* AuAg₂SnBi (P3m1): HSE12s calculated VBM–CBM gap 0.00 eV
* Sn₆Ge₅Pb (P3m1): GFN1-xTB (tight binding) mean atomic volume 30.2 Å^3/atom